Computed values

According to r²SCAN, NbWB2 (space group Amm2) (remark: doubtful) has a mean Fermi velocity of 6.165 10⁵ m/s.
At the GGA-PBEsol level, cubic Fe6PdPt (space group Fm-3m) (+1.5% uniaxial deformation along [001], cell otherwise fixed) shows a calculated band gap of 0.0 eV.
According to r²SCAN, CsCl-type MgY has a bulk modulus of 44 GPa. In the lab, MgY (Pm-3m) shows a bulk modulus of 42 GPa (Voigt average from measured stiffnesses).
According to r²SCAN, monoclinic Au4Sc4Se7Te (space group Pm) has a calculated smallest direct gap of 1.216 eV.